SiMe2Cl2 adsorbed on α-quartz SiO2(0001) with 9.7 geminal silanols per nm², molecular adsorption, coverage 0.70 nm⁻² by r²SCAN+rVV10 => shortest nonbonded distance from adsorbate Cl to surface Si 3.74 Å, largest change in Si-Cl bond length on adsorption 0.011 Å